r²SCAN predicts that tetragonal Ir₄GeSi (space group P4/mmm, #123) (remark: without LO-TO splitting) has a top optical phonon of 377 cm⁻¹.
GGA-PBEsol gives shirokshinite (KNaMg₂Si₄O₁₀F₂) (uniaxial ε_[100] = -4.5%, ε⊥ = 0) (remark: without LO-TO splitting) a top optical phonon of 1135 cm⁻¹.